Calculated properties

Compound & Symmetry & Case & Method & Remark & Result \\
\hline
HfMn2P2 & I4/mmm & - & SevenNet-l3i5 (machine-learned potential) & doubtful: it relaxed to a cell whose proportions differ from the given one's by over 8% & K0 222 GPa \\
intermetallic CeIrSn₃ & I4mm & - & r2SCAN & doubtful: it includes the strain energy of another functional's geometry & ΔEf -0.50 eV/atom \\
Ta3W2Ru & Cmmm & - & PBEsol & - & density of states within about 0.4 eV of the Fermi energy 0.509 states/eV per atom \\
Hg₄CdSe₂Te₃ & I4̄m2 & - & Stillinger-Weber (force field) & - & K0 46 GPa \\
intermetallic PtLi₇ & Fm3̄m & (001) in-plane biaxial strain of +1% & r2SCAN & - & V/N 15.6 Å³/atom \\
intermetallic Y₂Pt & Pnma & (100) in-plane biaxial strain of -2% & PET-MAD-S 1.6 (machine-learned potential) & - & total energy per atom referenced to zero strain 6.968 meV per atom; average in-plane stress (tensile positive) -2.279 GPa \\
lutetium aluminum oxide Lu₃AlO₆ & R3 & at p = 9 GPa & mBJ & - & conduction-band effective mass 0.55 m₀ \\
NaHg2GaS4 & I-42m & - & revTPSS & - & V/N 24.9 Å³/atom \\
bcc argon & - & - & rVV10 & doubtful: two programs disagree under rVV10 & V/N 35.3 Å³/atom \\
cesium lead cobalt hydride CsPbCoH₆ & Cm & - & HSE06 & doubtful: it includes the strain energy of another functional's geometry & ΔEf -0.03 eV/atom \\
CdGa2AsPO7 & R3 & - & HSE06 & - & ΔEf -1.63 eV/atom \\
copper indium tin oxide CuInSn₂O₆ & R3 & - & vdW-DF-cx & - & calculated Eg 0.00 eV \\
CuS (cupric sulfide) & C2/c & - & PET-MAD-S 1.6 (machine-learned potential) & - & K0 60 GPa \\
intermetallic FePd₉Zn₂ & P4/mmm & - & PET-OMat-S (machine-learned potential) & - & V/N 14.8 Å³/atom \\
sodium aluminum silicide NaAlSi & P4/nmm & - & r2SCAN & without LO-TO splitting & highest Γ-point phonon frequency 413 cm-1 \\
Ba5SrTi4O14 & Amm2 & at 4.5 GPa & PBEsol+U & - & calculated Eg 2.28 eV \\